Computed values

Crystal; Symmetry; Functional; Remark; Formation enthalpy [eV atom⁻¹]
Ga₃Al₃Co₂Ti₄; I4/mmm, tetragonal; DFT (r2SCAN); -; -0.45
Ag₂YLa; Fm3̄m, cubic; DFT (PBEsol); -; -0.27
Be₂SrP₂; I4/mmm, tetragonal; DFT (PBEsol); -; -0.74
PbSn₃CaS₅; Imm2, orthorhombic; PET-MAD-S 1.6 (machine-learned potential); -; -0.88
SnInCuTe₃Se; P1, triclinic; WC; -; -0.17
W₃Nb₂Al; P4/mmm, tetragonal; PET-MAD-S 1.6 (machine-learned potential); -; 0.04
NbGaPb₂O₆; P4/mmm, tetragonal; DFT (r2SCAN); -; -2.09
WV₆Ge; Pm3̄, cubic; PET-OMat-S (machine-learned potential); -; -0.15
ZnIrNb₂; P4/mmm, tetragonal; SevenNet-0 (machine-learned potential); doubtful: it relaxed to a cell whose proportions differ from the given one's by over 8%; -0.20
CuPdMgGe; F4̄3m, cubic; hybrid DFT (HSE06); doubtful: it includes the strain energy of another functional's geometry; -0.43
AuPd₂Zr; I4/mmm, tetragonal; DFT-LDA; -; -0.78
Hg₂Mg₂Ca; I4/mmm, tetragonal; hybrid DFT (HSE06); -; -0.35
CdAl2Se4; P-42m; DFT (r2SCAN); -; -0.95
InGaTlSb3; Cc; DFT (r2SCAN); -; -0.12
HfCa₆O₈; Fm3̄m, cubic; hybrid DFT (HSE06); -; -3.15
ordered Cd₀.₈Hg₀.₂Te; R3m, rhombohedral; DFT (r2SCAN); -; -0.49
PdFeP; P4/nmm, tetragonal; hybrid DFT (HSE06); doubtful; -0.37
TlPtNb; F4̄3m, cubic; DFT (PBEsol); -; -0.13
V₂ZrTa₂N₅; P3m1, trigonal; PET-OMAD-S (machine-learned potential); -; -1.35
Y4Sb2S3; P-3m1; r2SCAN+D3(BJ); -; -1.87
Pd₂Sc₃Mg; P4/mmm, tetragonal; PET-MAD-S 1.6 (machine-learned potential); -; -0.63
SnBa₄SiS₈; Pm, monoclinic; DFT-LDA; doubtful: it includes the strain energy of another functional's geometry; -1.63
Cu₂RuNb; P4/mmm, tetragonal; DFT (r2SCAN); -; -0.02
AgCuLa₂Ca₂P₄; Cm, monoclinic; DFT-LDA; doubtful: it includes the strain energy of another functional's geometry; -1.03